Within r²SCAN, K3Gd3O5NH (C2/m, #12) is found to have an energy of formation of -2.42 eV/atom.
RhSe2 (Pnma, #62) was studied in r²SCAN, where its net moment equals 0.00 μB/atom.
Within G0W0 from r2SCAN, NaAlTe2 (Fdd2, #43) (against: water) is found to have a theoretical band gap by G0W0 of 3.68 eV.
ZnSO4 (Pna2_1, #33) was studied in HSE, where its theoretical band gap equals 6.28 eV.